Compound & Space group & Theory & Effective mass of electrons along the crystallographic b axis [m_0] & Effective electron mass at 22° to the [101] direction [m_0] & Effective electron mass at 19° to the [10$\bar{1}$] direction [m_0] \\
\hline
NaLi$_{2}$Bi$_{3}$S$_{6}$ & C2/m, no. 12 & r²SCAN & 0.21 & 0.22 & 5.3 \\